formula & system & method & remark & result \\
\hline
amorphous Ga-Zn-O with Ga:Zn = 5:1 & 12 Zn atoms, quenched structure 4, no defects & r2SCAN & such values missed their lab check; a learned potential made the glass & ⁶⁷Zn C_Q magnitude averaged over all sites 23.5 MHz; mean absolute ⁶⁷Zn quadrupolar coupling constant C_Q over the 8 sites coordinated by 4 O atoms 24.5 MHz; mean absolute ⁶⁷Zn quadrupolar coupling constant C_Q over the 3 sites coordinated by 5 O atoms 12.3 MHz \\
a-In–Ga–Zn–O with cation ratio In:Ga:Zn = 10:1:1 & 6 Zn atoms, quenched structure 6, no defects & r2SCAN & such values missed their lab check; a learned potential made the glass & ⁶⁷Zn C_Q magnitude averaged over all sites 18.7 MHz; mean absolute ⁶⁷Zn quadrupolar coupling constant C_Q over the 4 sites coordinated by 4 O atoms 19.8 MHz \\
amorphous Ga-Zn-O with Ga:Zn = 1:2 & 48 Zn atoms, quenched structure 7, no defects & r2SCAN & such values missed their lab check; a learned potential made the glass & ⁶⁷Zn C_Q magnitude averaged over all sites 23.8 MHz; mean absolute ⁶⁷Zn quadrupolar coupling constant C_Q over the 45 sites coordinated by 4 O atoms 22.8 MHz \\